First-principles data

Crystal & Space group & Method & Result \\
\hline
monoclinic Hf2Pd3Cu4 & C2/m & r2SCAN & interband contribution to ε2 at 3 eV 18; interband contribution to ε2 at 5 eV 9.8 \\
Mg2Rh5GaSi2 & P4/mbm & r2SCAN & interband contribution to ε2 at 3 eV 11; interband contribution to ε2 at 5 eV 7.3 \\
Ta6O & C2/m & r2SCAN & electric field gradient (EFG) Vzz at oxygen nuclei -2.68 ×10²¹ V/m²; asymmetry parameter η of the O EFG tensor 0.45; absolute value of the nuclear quadrupole coupling constant of oxygen 1.66 MHz; maximum oxygen nuclear quadrupole resonance (NQR) frequency 0.481 MHz \\
monoclinic CsPuCl4 & P21/c & r²SCAN+U & mean Bader basin volume V_Bader of Cs 40.9 Å3; mean Bader basin volume V_Bader of Pu 20.9 Å3; mean Bader basin volume V_Bader of Cl 35.8 Å3 \\